formula	symmetry	case	functional	remark	result	measured
ordered Sn0.5Ge0.5O2	I-4	-	PBEsol	-	Hill shear modulus 9.14 GPa; Young's modulus (Voigt–Reuss–Hill average) 23.61 GPa; C11 42.61 GPa; C12 -0.06 GPa; C13 15.47 GPa	-
ordered Hg0.2Cd0.8Te	R3m	-	Stillinger-Weber (force field)	-	Hill shear modulus 18.73 GPa; Young's modulus (Voigt–Reuss–Hill average) 49.00 GPa; C11 69.74 GPa; C12 30.23 GPa; C13 27.73 GPa; C33 72.14 GPa	-
potassium tantalate	Pm-3m	starting from the Pm-3m structure	optB88-vdW	-	Hill shear modulus 127.8 GPa; Young's modulus (Voigt–Reuss–Hill average) 314.1 GPa; C11 431.2 GPa; C12 73.89 GPa; C44 101.9 GPa	shear modulus 124 GPa, Young's modulus 316 GPa, C11 431 GPa (cubic, single crystal, 298 K), C12 103 GPa (cubic, single crystal, 298 K), C44 107.1 GPa
Sc3Pd	Cmcm	-	PET-OMat-S (machine-learned potential)	-	Hill shear modulus 15.52 GPa; Young's modulus (Voigt–Reuss–Hill average) 43.15 GPa; Voigt-Reuss-Hill Poisson ratio ν_VRH 0.390; speed of sound (longitudinal, polycrystalline) 4.341 km s⁻¹; vt (polycrystal) 1.842 km s⁻¹; Debye characteristic temperature from elastic data 221.6 K	-
CoNi2Ag3Pt6	Pm	-	EAM (force field)	-	Hill shear modulus 37.92 GPa; Young's modulus (Voigt–Reuss–Hill average) 106.8 GPa; Voigt-Reuss-Hill Poisson ratio ν_VRH 0.408; speed of sound (longitudinal, polycrystalline) 3.861 km s⁻¹; vt (polycrystal) 1.524 km s⁻¹; Debye characteristic temperature from elastic data 212.5 K	-
Ru3PtNi2	Pmma	-	SevenNet-0 (machine-learned potential)	-	Hill shear modulus 54.02 GPa; Young's modulus (Voigt–Reuss–Hill average) 150.5 GPa; Voigt-Reuss-Hill Poisson ratio ν_VRH 0.393; speed of sound (longitudinal, polycrystalline) 4.903 km s⁻¹; vt (polycrystal) 2.058 km s⁻¹; Debye characteristic temperature from elastic data 292.0 K	-
CuSnBi2	I-42d	-	PET-OMAD-S (machine-learned potential)	-	Hill shear modulus 3.46 GPa; Young's modulus (Voigt–Reuss–Hill average) 10.11 GPa; C11 45.90 GPa; C12 43.14 GPa; C13 44.76 GPa; C33 51.64 GPa	-
ordered Zn0.5Hg0.5S0.25Se0.75	R3m	-	PET-OMat-S (machine-learned potential)	-	Hill shear modulus 18.70 GPa; Young's modulus (Voigt–Reuss–Hill average) 49.77 GPa; C11 76.72 GPa; C12 33.92 GPa; C13 32.24 GPa; C33 91.81 GPa	-
TaIr2	Cmmm	-	PET-OMat-S (machine-learned potential)	-	Hill shear modulus 136.9 GPa; Young's modulus (Voigt–Reuss–Hill average) 355.0 GPa; Voigt-Reuss-Hill Poisson ratio ν_VRH 0.296; speed of sound (longitudinal, polycrystalline) 4.842 km s⁻¹; vt (polycrystal) 2.606 km s⁻¹; Debye characteristic temperature from elastic data 347.3 K	-
Ni3Cu4	R3m	-	EAM (force field)	-	Hill shear modulus 68.42 GPa; Young's modulus (Voigt–Reuss–Hill average) 176.4 GPa; C11 258.7 GPa; C12 95.15 GPa; C13 71.39 GPa; C33 263.2 GPa	-
LiB3S5	P1	-	PET-OMat-S (machine-learned potential)	-	Hill shear modulus 16.81 GPa; Young's modulus (Voigt–Reuss–Hill average) 41.43 GPa; Voigt-Reuss-Hill Poisson ratio ν_VRH 0.232; speed of sound (longitudinal, polycrystalline) 4.951 km s⁻¹; vt (polycrystal) 2.924 km s⁻¹; Debye characteristic temperature from elastic data 363.1 K	-
Ni4AgCu	Amm2	-	PET-OMat-S (machine-learned potential)	-	Hill shear modulus 51.39 GPa; Young's modulus (Voigt–Reuss–Hill average) 139.2 GPa; Voigt-Reuss-Hill Poisson ratio ν_VRH 0.354; speed of sound (longitudinal, polycrystalline) 4.949 km s⁻¹; vt (polycrystal) 2.353 km s⁻¹; Debye characteristic temperature from elastic data 343.1 K	-
FeAl2B2	P4/mbm	-	SevenNet-0 (machine-learned potential)	-	Hill shear modulus 78.17 GPa; Young's modulus (Voigt–Reuss–Hill average) 202.8 GPa; C11 304.2 GPa; C12 149.0 GPa; C13 79.42 GPa; C33 284.6 GPa	-
Bi2STeH2	P-3m1	-	SevenNet-l3i5 (machine-learned potential)	-	Hill shear modulus 26.37 GPa; Young's modulus (Voigt–Reuss–Hill average) 71.48 GPa; C11 112.3 GPa; C12 77.25 GPa; C13 58.42 GPa; C33 129.3 GPa	-
Ga2Al2N3Sb	R3m	-	PET-MAD-S 1.6 (machine-learned potential)	doubtful: the cell is unstable against strain in DFT	Hill shear modulus 29.05 GPa; Young's modulus (Voigt–Reuss–Hill average) 79.32 GPa; C11 235.9 GPa; C12 94.13 GPa; C13 18.08 GPa; C33 178.2 GPa	-
MoCoSi	Pnma	-	PET-OMat-S (machine-learned potential)	-	Hill shear modulus 114.4 GPa; Young's modulus (Voigt–Reuss–Hill average) 294.7 GPa; Voigt-Reuss-Hill Poisson ratio ν_VRH 0.288; speed of sound (longitudinal, polycrystalline) 6.917 km s⁻¹; vt (polycrystal) 3.773 km s⁻¹; Debye characteristic temperature from elastic data 538.3 K	-